compound & system & theory & remark & result \\
\hline
reaction Mo(C6H6)* → Mo(cyclo[CCHCHCHCHCH])* + H* on Mo/N-terminated β-Mo2N(001) & - & RPBE//rev-vdW-DF2 & this method puts whole depositions too far uphill & reaction energy E_rxn, non-interacting separate adsorbates 0.32 eV \\
clean W(110) & reaction WF5* → WF4* + F* (further dissociation; following WF6 → WF5* + F*; the grafted W is bonded to four W of the surface), cell cross-section 1.13 nm² parallel to the surface & r2SCAN+rVV10 & not checked against measurements & ΔrE -0.54 eV; reaction energy for forming the product at the most favorable site found -0.69 eV \\
otherwise clean Si(001)-2×1 & reaction CH3* + H* → CH4(g) (recombinative desorption) at the two atoms of one dimer (Si-CH3 and Si-H), 2.36 nm² cell & rev-vdW-DF2//r2SCAN+rVV10 & not checked against measurements & reaction energy to the separated products 1.65 eV \\
amorphous Ta2O5 with 4.7 OH/nm² & reaction O-H* + SiMe3(NMe2) → O-SiMe3* + HNMe2 (SiMe3(NMe2) = (dimethylamino)trimethylsilane), cell footprint 1.27 nm² & optB88-vdW//r2SCAN+rVV10 & not checked against measurements; one patch of a glass that a learned potential made; the slab has a lower form & energy of the adsorbed products relative to the separated reactants -1.71 eV; overall energy change of reaction from isolated reactants to isolated products -1.15 eV; desorption energy of the gaseous by-product 0.55 eV \\
the reaction CCCCC* → CCC* + C2* on Ni-terminated δ-Ni2Si(100) (axes b < a < c) & - & RPBE//rev-vdW-DF2 & not checked against measurements & reaction energy E_rxn, non-interacting separate adsorbates 0.32 eV \\
reaction N2* → 2 N* on Al-terminated θ-CuAl2(001) & - & r2SCAN+rVV10//rev-vdW-DF2 & not checked against measurements; the surface itself rearranges & reaction energy E_rxn, non-interacting separate adsorbates -2.85 eV \\
bare Co(0001) & reaction Ti(NMe2)4 → C8H23N4Ti* + H* (by C-H scission; Ti(NMe2)4 = tetrakis(dimethylamido)titanium), 0.84 nm² cell & RPBE//r2SCAN+rVV10 & not checked against measurements & energy of the adsorbed products relative to the separated reactants 1.43 eV \\
the reaction CH3N(CH3)CH2C(CH3)(O)O* + O* → CH3N(CH2)CH2C(CH3)(O)O* + OH* on Cu(111) & - & r2SCAN+rVV10//rev-vdW-DF2 & not checked against measurements & reaction energy E_rxn, non-interacting separate adsorbates 0.10 eV \\
surface reaction AlH2F* → AlHF* + H* on the Al-terminated γ-TiAl(110) surface & - & RPBE//rev-vdW-DF2 & this method puts whole depositions too far uphill; a bond is so stretched that an adsorbate may be little more than its pieces & reaction energy E_rxn, non-interacting separate adsorbates -0.31 eV \\
decomposition of adsorbed RuO(CH3)F3 to adsorbed RuOF3 and adsorbed CH3 on the Ru(0001) surface & - & r2SCAN+rVV10//rev-vdW-DF2 & this method puts whole depositions too far uphill & reaction energy E_rxn, non-interacting separate adsorbates -0.55 eV \\
CHCHCC* → C2H2* + C2* on Si-terminated CoSi2(111) & - & rev-vdW-DF2 & not checked against measurements & reaction energy E_rxn, non-interacting separate adsorbates 0.13 eV \\
Cu2O(100) with 5.6 bridging OH per nm² (a model of copper's native oxide) & reaction RuCpEt(CO)2 → Ru(C5H5)Et(CO)* + CO (RuCpEt(CO)2 = dicarbonyl(cyclopentadienyl)(ethyl)ruthenium), 1.43 nm² cell & rev-vdW-DF2//r2SCAN+rVV10 & not checked against measurements & energy of the adsorbed products relative to the separated reactants 0.74 eV; overall energy change of reaction from isolated reactants to isolated products 1.11 eV; desorption energy of the gaseous by-product 0.37 eV \\
a-Si3N4 with an areal density of 4.3 per nm² for NH2 and 4.3 per nm² for NH & reaction N-H* + Si3H8 → N-SiH(SiH3)2* + H2, cell footprint 1.16 nm² & ωB97M-V//r2SCAN+rVV10 & not checked against measurements; its edge-sharing tetrahedra may be unusually reactive; one patch of a glass that a learned potential made; the slab has a lower form & energy of the adsorbed products relative to the separated reactants -0.84 eV; overall energy change of reaction from isolated reactants to isolated products -0.73 eV; desorption energy of the gaseous by-product 0.11 eV \\
reaction W((CH3)3CN)2(N(CH3)2)2* → W((CH3)3CN)2(CH3NCH2)(N(CH3)2)* + H* on Si-terminated tetragonal WSi2(112) & - & optB88-vdW//rev-vdW-DF2 & this method puts whole depositions too far uphill & reaction energy E_rxn, non-interacting separate adsorbates -0.36 eV \\
otherwise H-covered 4H-SiC(11-20) & reaction PH2* → PH* + H* (decomposition of an adsorbed fragment; the group's H moves to a surface C atom that is bonded to its site) at two bonded surface atoms (Si-PH2 and bare C), 1.07 nm² cell & RPBE//r2SCAN+rVV10 & not checked against measurements & ΔrE -0.77 eV \\
a-SiO2 in the dried state (surface concentration of free OH: 1.4/nm²) with Si sites that are strained and exposed & reaction SiCl4 → SiCl3* + Cl*, cell footprint 1.45 nm² & rev-vdW-DF2//r2SCAN+rVV10 & not checked against measurements; one patch of a glass that a learned potential made; the slab has a lower form & energy of the adsorbed products relative to the separated reactants -2.94 eV \\